We ran LAK on r2SCAN geometries on an O atom (bonded to 1 In, 1 Ga and 1 Zn; 3.24 Å from the defect) at interstitial H (charge +1; as a hydroxyl; nearest metals In at 2.4 Å, In at 2.5 Å, Ga at 2.6 Å, In at 2.8 Å and In at 3.0 Å) in In-Ga-Zn oxide (amorphous, 2:1:1 metal atomic ratio) (remark: such values missed their lab check; a learned potential made the glass) and found that its quadrupole coupling C_Q of ¹⁷O is 4.13 MHz.

When an O atom (bonded to 1 In and 2 Zn at 1.86 to 2.05 Å) in amorphous InGaZnO4 of low density (4.75 g/cm³) (defect-free, quenched sample 1) is calculated with DFT (r2SCAN) (remark: such values missed their lab check; a learned potential made the glass), the quadrupole coupling C_Q of ¹⁷O is 4.23 MHz and the field-gradient asymmetry η is 0.89.